DFT results

isolated neutral Sc–Tl atom pair, lowest electronic state found, relative to the separate atoms
functional: scalar-relativistic r²SCAN
remark: not checked against measurements
V(r = 0.7 Å): 746.4 eV
V(r = 0.8 Å): 447.6 eV
V(r = 0.9 Å): 280.3 eV

β-Si3N4(0001) functionalized with NH2 at 6.0/nm² and NH at 6.0/nm², band of the wag of NH2 bonded to Hf and Si (mixed with the twist of NH2 bonded to Hf and Si; the higher in wavenumber of 2 such; one mode per cell) at the reacting site after the step N-HfCl3* + NH3 → N-HfCl2(NH2)* + HCl (earlier: HfCl4 binds at N-H and loses Cl as HCl), 1.5 nm² cell
functional: rev-vdW-DF2
remark: not checked against measurements; the product may have lower forms
per-cell infrared absorption intensity for light polarized normal to the surface: 15 km/mol

wurtzite GaN, interstitial C (C_i)
functional: r²SCAN with HSE06 band edges
remark: a lower state may be missing; a charge may not be stable
most positive thermodynamically stable charge state: 4 e

Si(110) surface with its remaining dangling bonds terminated by H, reaction CH3* + H* → CH4(g) (recombinative desorption) at two top atoms that surface each other across a trough (Si-CH3 and Si-H), 1.25 nm² cell
functional: HSE06-D3(BJ)//r²SCAN+rVV10 with a CCSD(T) cluster correction
remark: r2SCAN+rVV10 missed its lab check on barriers
E_act, measured from the start of the reaction coordinate: 3.31 eV

gas-phase reaction WCl(NH2)5 → WCl(NH2)4 + NH2
functional: PBE0-D3(BJ)
remark: not checked against measurements
bond dissociation enthalpy (BDE) at 298 K: 193.5 kJ/mol
ΔS_rxn at 298 K and 1 bar: 185 J/(mol K)

gas-phase dissociative electron attachment e⁻ + SiH2(OiPr) → SiH(OiPr) + H⁻
functional: r²SCAN-D4//ωB97X-D3(BJ)
remark: not checked against measurements
E_th (thermochemical, 0 K): 1.86 eV

amorphous indium gallium zinc oxide with an atomic ratio of In:Ga:Zn = 1:3:2, O atom (neighbours Ga at 1.82 Å (which has 4 O), Ga at 1.83 Å (4 O), Zn at 2.06 Å (4 O); 3.9 Å from the defect) at an O vacancy (charge 0; the missing O was bonded to 1 In, 1 Ga and 1 Zn; nearest metals Zn at 1.7 Å, In at 2.0 Å, Ga at 2.6 Å, Zn at 3.2 Å and Ga at 3.6 Å), 1 eV broadening, energy scale calibrated to ZnO's measured peak
functional: r²SCAN with a full core hole
remark: such values missed their lab check; a learned potential made the glass
O K-edge absorption onset at a cross section of 0.25 Mb: 532.64 eV
centre of gravity of the oxygen K-edge X-ray absorption spectrum over 528–548 eV: 538.67 eV
photon energy of the 1st of 3 absorption maxima at the oxygen K edge: 534.6 eV
energy position of oxygen K-edge XANES peak 2 of 3: 537.0 eV
energy position of peak 3 of 3 in the O K-edge absorption spectrum: 541.0 eV

hydrogenated a-C containing 36 atom % H (C96H54 supercell), one CH4 molecule, at one cell's bottleneck, centred 1.52 Å from the nearest atom of the undisturbed glass, closest contact H to H 1.38 Å, at the transition state
functional: r²SCAN+rVV10
remark: the glass is a bond-switching model
ω_harm of the guest (highest mode, fixed host): 3410 1/cm
2nd highest harmonic frequency of the guest (host atoms fixed): 3310 1/cm
3rd highest harmonic vibrational wavenumber of the guest in the rigid glass: 3260 1/cm
4th highest guest harmonic frequency in the frozen-host approximation: 3100 1/cm
5th highest guest harmonic frequency in the frozen-host approximation: 1610 1/cm
6th highest guest harmonic frequency in the frozen-host approximation: 1570 1/cm

cubic NaPd3O4 (Pm-3n), r2SCAN structure
functional: DFT (r2SCAN)
ballistic conductance per unit area across the (001) plane: 0.321 ×10¹⁵ S/m²
ballistic conductance per unit area across the (110) plane: 0.353 ×10¹⁵ S/m²
ballistic conductance per unit area across the (111) plane: 0.375 ×10¹⁵ S/m²

N2O on O-precovered Mo(110) (half monolayer, threefold hollows, 2×1 periodicity), coverage 0.89 per nm², reacted: split into N2 (on Mo) and O (on Mo), 1 N-O bond opened
functional: vdW-DF2
remark: not checked against measurements; other products may be lower
reactive adsorption energy from the gas (negative if exothermic): -4.30 eV

gaseous Ru(PhEt)(dmbd)⁺, doublet, cation of: (2,3-dimethylbutadiene)(ethylbenzene)ruthenium
functional: ωB97X-D3(BJ)
Ru Hirshfeld charge: 0.41 e
Hirshfeld charge on the ethylbenzene ligand: 0.42 e
Hirshfeld charge on the 2,3-dimethylbutadiene ligand: 0.18 e
Hirshfeld ρ_s(Ru): 0.69
Hirshfeld spin population on the ethylbenzene ligand: 0.11
Hirshfeld spin population on the 2,3-dimethylbutadiene ligand: 0.20

the reactant complex of the gas-phase ligand exchange Al(CH3CH(CH3)O)(CH3)2 + AlH3 → AlH(CH3CH(CH3)O)(CH3) + AlH2(CH3), singlet
functional: PW6B95-D3(BJ)//ωB97X-D3(BJ)
remark: not checked against measurements
ΔH(298 K) relative to separated reactants: -194.8 kJ/mol

amorphous-phase InGaZnO4, Ga atom (bonded to 5 O; 3.57 Å from the defect) at interstitial H (charge -1; as H on metal; nearest metals Ga at 1.9 Å, In at 1.9 Å, Ga at 3.2 Å, Ga at 3.2 Å and Ga at 3.4 Å)
functional: HSE06 on r²SCAN geometries
remark: such values missed their lab check; a learned potential made the glass; usually not the lowest form at this charge; includes a lasting rearrangement of the glass
⁷¹Ga quadrupole coupling constant (C_Q): -20.0 MHz

the gas-phase reaction Al(NEtMe)3 + H2S → Al(NEtMe)2(SH) + HNEtMe
functional: ωB97M(2)//PBE0-D3(BJ)
remark: not checked against measurements; the reactants first form a complex; the barrier from the reactants' complex may be much higher
Δ‡H (one step, 298 K, from separated reactants): -10.2 kJ/mol

amorphous Al2O3 with 7.2 OH/nm², reaction HCOOH → O2CH* + H* (by O-H scission), 1.11 nm² cell
functional: ωB97M-V//r²SCAN+rVV10
remark: not checked against measurements; one patch of a glass that a learned potential made; the slab has a lower form
reaction energy before product desorption, relative to the separated reactants, with the surface annealed: -1.51 eV

gaseous Rh(C5Me5)(CO)2, name: dicarbonyl(pentamethylcyclopentadienyl)rhodium
functional: B2GP-PLYP-D3(BJ)//ωB97X-D3(BJ)
remark: not checked against measurements
vertical ionization energy: 6.83 eV
AIE: 6.67 eV
EA (adiabatic): 0.43 eV
vertical detachment energy of the anion: 1.17 eV